transition-state theory on HSE06-D3(BJ)//r2SCAN+rVV10 predicts that the etch step (*O)Si(CH3)3 + HF(g) + H2O(g) → *OH + H2O(g) + SiF(CH3)3(g) (HF breaking the last Si-O back bond, with H2O as the proton's relay) on α-cristobalite SiO2(101) with 2.4 OSiMe3 and 2.4 OH per nm² (1.63 nm² cell) (remark: r2SCAN+rVV10 missed its lab check on barriers) has a common logarithm of the elementary-step rate constant in s⁻¹ at 25 °C, referenced to the adsorbed state of -18.4, a common logarithm of the elementary-step rate constant in s⁻¹ at 250 °C, referenced to the adsorbed state of -5.5 and a common logarithm of the elementary-step rate constant in s⁻¹ at 600 °C, referenced to the adsorbed state of 1.3.
ωB97X-D3(BJ) predicts that the gas-phase abstraction Rh(EtCp)(CO)2 + Br → Rh(cyclo[C(CHCH3)CHCHCHCH])(CO)2 + HBr has a Hirshfeld atomic charge of rhodium in product 1 of 0.21 e, a Br-H distance (new bond, second product) of 1.42 Å, a Br-H Mayer BO (bond formed, product 2) of 0.99 and a Hirshfeld charge on Br in the second product of -0.10 e.
DFT-r2SCAN predicts that an In atom (bonded to 6 O; 3.24 Å from the defect) at interstitial H (charge -1; as H on metal; nearest metals In at 1.9 Å, In at 1.9 Å, In at 3.2 Å, In at 3.2 Å and In at 3.5 Å) in amorphous indium zinc oxide with an atomic In:Zn ratio of 5:1 (remark: such values missed their lab check, which had only other elements; a learned potential made the glass; usually not the lowest form at this charge; includes a lasting rearrangement of the glass) has a QCC C_Q for In-115 of 165 MHz and an EFG asymmetry parameter η of 0.81.
PBEsol ΔSCF on r2SCAN+rVV10 geometries predicts that an In atom (bonded to 3 N, and to O of the surface) of intact adsorbed In(NMe2)3 on amorphous InGaZnO4 with 6.9 OH per nm² (coverage 0.86 per nm²) (remark: its lab check passed, but had no case like this; one small patch, and a learned potential made the glass; the surface is metastable, as it has a lower form) has an In 3d5/2 binding energy shift relative to the substrate peak of 1.16 eV.
DFT-HSE06 gives a single oxygen vacancy with an added NH unit near the amorphous HfO2/amorphous In2O3 heterointerface (1.0 Å from interface 1 on the amorphous HfO2 side) (remark: one site in one model; a lower structure may be missing; the passivant doesn't stay bonded at the defect; the defect moves or rebonds away from this site; a nearby site is lower; a lower state of another sort isn't counted; includes a wider rearrangement of the stack; its depth differs with its charge; not checked against measurements) a NH binding energy referenced to the free radical (EF at the valence band edge EV of amorphous In2O3, positive if favorable) of 8.87 eV and a binding energy relative to an isolated NH radical (positive if bound) with the Fermi level at midgap of amorphous In2O3 of 4.80 eV.
G0W0 from r2SCAN + r2SCAN relaxation energies gives a tantalum-on-carbon substitution (Ta_C) in Si2CN4 (space group Aea2, No. 41) (remark: spin-orbit coupling matters here, and is left out; less sure for a partly filled d or f shell; a charge may not be stable; the host's gap may be too narrow; not converged with the cell's size; not checked against measurements) a (+1/0) defect level above the top of the valence band of 4.04 eV and a (0/-1) defect level above the top of the valence band of 3.87 eV.
rev-vdW-DF2 predicts that the reaction chd* → cyclo[CH2CHCHCHCHCH]* + H* on Rh(111) precovered with 1.9 (MeCp) per nm² (1.57 nm² cell, chd: 1,3-cyclohexadiene) (remark: the saddle is mainly another motion than the bond's breaking) has a transition-state C–H bond length for the bond being broken of 1.16 Å, a transition-state imaginary-mode wavenumber with immobile slab atoms, sign dropped of 138 1/cm, a net QTAIM charge on the adsorbate in the transition state of -0.21 e and a ΔZPE‡ (forward) of -0.04 eV.
DFT-r2SCAN predicts that interstitial F at the coincidence interface of Si-terminated CoSi2(111) with Ru(0001) (one solute atom per 0.86 nm², matched at 7:13 surface cells, rotated by 5.2°, Ru strained by 2% and 2%) (remark: not checked against measurements; an idealized interface, with no sites tried inside the Ru) has a segregation energy from its most stable form, which pushes one Co off its site into an interstice, in bulk CoSi2 (negative if bound) (most stable site) of -0.42 eV.
DFT-r2SCAN predicts that Fe on Ga's site next to O on N's site in wurtzite GaN (space group P63mc) (in its lowest form at each charge) (remark: not checked against measurements) has a V_rel (q = 0) of 2.5 Å3, a formation energy sensitivity to equibiaxial tensile strain in the (001) plane for the defect with charge 0, ∂E_form/∂ε of -61 meV/%, a lowest slope of formation energy vs. tensile strain among defect orientations, uniaxial stress along [100], charge 0 of -21 meV/% and a strain derivative of the defect formation energy for uniaxial stress along [100] (tensile strain positive), charge state 0, maximum over defect orientations of -19 meV/%.
DFT-r2SCAN gives an H atom (neighbours Zn at 1.66 Å (which has 3 O), Zn at 1.69 Å (3 O); nearest O at 2.61 and 2.67 Å) at an O vacancy holding two H (charge +2; as one H on metal and a hydroxyl; the missing O was bonded to 4 Zn; nearest metals Zn at 1.9 Å, Zn at 2.0 Å, Zn at 2.2 Å, Zn at 2.4 Å and Zn at 2.7 Å) in amorphous In-Zn oxide (In:Zn = 1:5) (remark: such values missed their lab check, which had only other elements; a learned potential made the glass) a ²H QCC (C_Q) of 0.056 MHz and an EFG asymmetry parameter η of 0.56.
PBE0-D3(BJ)//ωB97X-D3(BJ) predicts that the gas-phase ion-pair formation e⁻ + Ir(iPr-amd)(C2H4) → Ir(C2H4)⁻ + iPr-amd⁺ (rearranged) + e⁻ (iPr-amd: N,N'-diisopropylacetamidinato) (remark: not checked against measurements; a ground state's spin is unsure) has a thermochemical onset at 0 K of 8.67 eV.
DFT-HSE06 predicts that a platinum-on-indium substitution (Pt_In) in zinc blende InP (space group F-43m, No. 216) (charge +1, spin 1, about Cs symmetry, nucleus: P with 1 Pt at 2.36 Å and 3 In at 2.60 to 2.61 Å, 2.36 Å from the atom with the most spin) (remark: the ground state is unsure; the isotropic part lacks core polarization) has an A_iso(³¹P) of 144 MHz and a dipolar ³¹P hyperfine coupling T (A∥ = A_iso + 2T) of 34.2 MHz.
r2SCAN on HSE06 geometries gives a magnesium-on-silicon substitution paired with a scandium-on-silicon substitution (Mg_Si–Sc_Si) in 4H-SiC (4H polytype, charge +1, spin 2, on the hexagonal site of Si and the quasi-cubic site of Si, about Cs symmetry, nucleus: Si with 4 C at 1.86 to 1.89 Å, 5.98 Å from the atom with the most spin, mean of 2 alike) (remark: the ground state is unsure; the isotropic part lacks core polarization) a Si-29 contact hyperfine constant of 7.11 MHz and a ²⁹Si dipolar hyperfine coupling T (A∥ = a_iso + 2T) of -0.49 MHz.
HSE06 on r2SCAN geometries gives an O atom (bonded to 1 Ga and 2 Zn; 2.34 Å from the defect) at interstitial H (charge -1; as a hydroxyl; nearest metals Zn at 2.4 Å, Ga at 2.4 Å, Zn at 2.4 Å, Zn at 2.6 Å and Ga at 3.2 Å) in amorphous gallium zinc oxide with an atomic Ga:Zn ratio of 1:1 (remark: such values missed their lab check; a learned potential made the glass; metals trap two of the electrons; includes a lasting rearrangement of the glass; the sign means little, as η is near 1) a ¹⁷O NMR quadrupolar coupling parameter C_Q of 3.88 MHz.
HSE06-D3(BJ)//r2SCAN+rVV10 with a CCSD(T) cluster correction gives the etch step (*N)2(*NH)Si(CH3) + HF(g) + H2O(g) → (*N)2SiF(CH3)···*NH2 + H2O(g) (HF adding across the Si-N back bond (to *NH), with H2O as the proton's relay) on β-Si3N4(0001) slab capped with 6.0 NH2/nm² and 6.0 NH/nm² (computational cell spanning 1.50 nm² in the surface plane) (remark: not checked against measurements; a better way to the gas may need less) an energy required to desorb the volatile reaction product of 0.67 eV.
DFT-r2SCAN predicts that an O atom (bonded to 2 In and 1 Ga at 1.80 to 2.21 Å) in amorphous In-Ga oxide (In:Ga = 1:1) (defect-free, quenched sample 8) (remark: such values missed their lab check; a learned potential made the glass; the sign means little, as η is near 1) has a ¹⁷O NMR quadrupolar coupling parameter C_Q of 4.46 MHz and an EFG asymmetry parameter η of 0.93.
r2SCAN+rVV10 gives a single Co adatom on Al(111) with 0.25 ML Pd substituted into the top layer (remark: functionals disagree on its spin; the added element's arrangement is assumed) a d_min(adatom–Al) at the saddle point of the lowest-energy hopping path of 2.34 Å, a height h at the TS of the most favorable hop, above the top atom of the clean surface of 1.69 Å and an adatom local spin magnetic moment, magnitude, by Hirshfeld analysis at the saddle of the minimum-barrier hop of 2.03 μB.
r2SCAN+rVV10//rev-vdW-DF2 gives SiH3Cl* on Mo3Si(110) (Si-terminated) with 7.4 Br per nm² pre-adsorbed (1.35 nm² of surface per periodic cell) (remark: the same calculation in rev-vdW-DF2 missed its lab check on clean surfaces; it binds differently on the clean surface) a change in adsorption energy relative to the clean surface (positive = weaker binding) of 1.42 eV.
harmonic transition-state theory on RPBE//rev-vdW-DF2 gives the reaction MoCl5(a) + Si(a) → MoCl4(a) + SiCl(a) on Mo/Si-terminated (110) tetragonal MoSi2 a log10 of the forward rate constant in s⁻¹ at 200 °C, per site at unit coverages of 6.3, a log10 of the forward rate constant in s⁻¹ at 300 °C, per site at unit coverages of 7.4, a log10 of the forward rate constant in s⁻¹ at 400 °C, per site at unit coverages of 8.3 and a log10 of the reverse reaction rate per site in s⁻¹ at unit coverages and 300 °C of 3.6.
r2SCAN on HSE06 geometries gives a zirconium-on-hafnium substitution paired with a nitrogen interstitial (Zr_Hf–N_i) in m-HfO2 (charge 0, spin 1/2, about C1 symmetry, nucleus: Hf with 7 O at 2.09 to 2.29 Å and 1 N at 2.18 Å, 2.18 Å from the atom with the most spin) (remark: this charge is never the stable one) a net spin within the atom's Voronoi cell of -0.003 electrons.
transition-state theory on rev-vdW-DF2//r2SCAN+rVV10 predicts that the reaction O-TiCl3* + H2O → O-TiCl2(OH)* + HCl (co-reactant's ligand exchange; following O-H* + TiCl4 → O-TiCl3* + HCl; the grafted Ti is bonded to one O and two OH of the surface) on hydroxylated hexagonal La2O3(0001) (10.0 OH nm⁻²) (cell cross-section 1.20 nm² parallel to the surface) (remark: r2SCAN+rVV10 missed its lab check on barriers; the barrier may be largely the molecule's release from another site; the products lie above the transition state) has a log10 of the reaction rate per free site in s⁻¹ from the gas at 1 Torr and 200 °C of 2.9, a log10 of the reaction rate per free site in s⁻¹ from the gas at 1 Torr and 300 °C of 2.9, a log10 of the reaction rate per free site in s⁻¹ from the gas at 1 Torr and 400 °C of 3.0, a log k (base 10, s⁻¹) referenced to the adsorbed state, T = 100 °C of 2.3, a log k (base 10, s⁻¹) referenced to the adsorbed state, T = 200 °C of 4.7 and a log k (base 10, s⁻¹) referenced to the adsorbed state, T = 300 °C of 6.3.
RPBE//r2SCAN+rVV10 gives the ligand transfer F* + HCl → Cl* + HF, which hands Cl to a top Pb atom (originally bonded to 7 F) on β-PbF2 (111) facet (simulation cell with a 1.35 nm² cross-section parallel to the surface) (remark: r2SCAN+rVV10 missed its lab check on barriers; a higher saddle may lie on the way; no saddle was found; other bonds change too) an overall activation energy with desorption included, taken as the largest climb from any state to a later one of 0.83 eV.
LAK on r2SCAN geometries predicts that an O atom (bonded to 1 In, 1 Ga and 2 Zn; 3.93 Å from the defect) at interstitial H (charge -1; as a hydroxyl; nearest metals Ga at 2.4 Å, Ga at 2.5 Å, In at 2.6 Å, In at 2.7 Å and Zn at 3.2 Å) in In-Ga-Zn oxide (amorphous, 3:1:2 metal atomic ratio) (remark: such values missed their lab check; a learned potential made the glass; it may ionize in a larger cell; metals trap two of the electrons, and in HSE06 such forms are almost never as stable as charge +1) has a ¹⁷O NMR quadrupolar coupling parameter C_Q of -4.31 MHz.
transition-state theory on HSE06-D3(BJ)//r2SCAN+rVV10 gives the etch step (*Si)(*SiH)2Si(CH3) + HF(g) → (*Si)(*SiH)SiF(CH3) + *SiH2 (HF breaking the Si-Si chain bond) on H-Si(110) surface with each top Si atom singly terminated (computational cell spanning 1.25 nm² in the surface plane) (remark: r2SCAN+rVV10 missed its lab check on barriers) a log10 of the reaction rate per free site in s⁻¹ from the gas phase at 1 Torr and 25 °C of -31.6, a log10 of the reaction rate per free site in s⁻¹ from the gas phase at 1 Torr and 250 °C of -17.0, a log10 of the reaction rate per free site in s⁻¹ from the gas phase at 1 Torr and 600 °C of -9.2 and a decadic logarithm of the barrier-crossing rate constant in s⁻¹ from the adsorbed state at 25 °C of -24.9.